Calculated properties

AlFeCuTi (F-43m, #216); r2SCAN; ΔEf -0.22 eV per atom
Li2GeTe3 (Cm, #8), Cm ordering; r2SCAN; ΔEf -0.52 eV per atom
Al3Zn3Zr2 (Pmmm, #47); HSE06 (remark: doubtful: it includes the strain energy of another functional's geometry); ΔEf -0.50 eV per atom
AgPd2Hg (Fm-3m, #225); OFR2; ΔEf -0.16 eV per atom
PbAlTi6 (P-6m2, #187); HSE06 (remark: doubtful: it includes the strain energy of another functional's geometry); ΔEf -0.17 eV per atom
AgRbSn2O3 (R-3m); rSCAN (remark: doubtful: it includes the strain energy of another functional's geometry); ΔEf -1.09 eV per atom
MoNb (C2/m, #12); HSE06; ΔEf -0.12 eV per atom
ordered HgGa1.5Al0.5In (Immm, #71); PBEsol; ΔEf 0.05 eV per atom
Pt6Hf2C (Fm-3m, #225); PET-OMat-S (machine-learned potential); ΔEf -0.47 eV per atom
C2H9N4O4P (Cc, #9); PBEsol+D3 (remark: doubtful: it includes the strain energy of another functional's geometry); ΔEf -0.91 eV per atom
AlCr (Fd-3m, #227); SevenNet-0 (machine-learned potential); ΔEf -0.09 eV per atom
Al3NiLa3Ge2 (P-62m, #189); BLYP (remark: doubtful: it includes the strain energy of another functional's geometry); ΔEf -0.61 eV per atom
WCaSe4 (P2/c, #13); LDA (remark: doubtful: it includes the strain energy of another functional's geometry); ΔEf -0.69 eV per atom
ordered CuCdS0.5Se1.5 (Cmmm, #65); PBEsol; ΔEf -0.16 eV per atom
B6P5As (Cm, #8); r2SCAN; ΔEf -0.42 eV per atom
Ni2Ag3Ti3 (R-3m, #166); SevenNet-l3i5 (machine-learned potential); ΔEf 0.08 eV per atom